We ran r2SCAN+U on trigonal ScCrNbO6 (P-31c, No. 163) and found that its electron DOS mass mde is 0.79 m₀, its effective density of states for electrons at T = 300 K is 1.8e+19 cm⁻³, its energy offset of the next same-spin conduction band is 0.11 eV, its ΔE from CBM to opposite-spin CBM is 1.84 eV, its mh* is 8.1 m₀ and its hole DOS mass mdh is 10 m₀.
We ran r2SCAN+rVV10 shifted to the HSE06 gap on C2H3ClCuN (Pnma) and found that its refractive index extrapolated to infinite wavelength is 1.80, its high-frequency dielectric constant is 3.23, its index of refraction at 589 nm is 1.84, its optical birefringence (λ → ∞) is 0.324, its 589 nm birefringence is 0.365 and its Abbe number Vd is 27.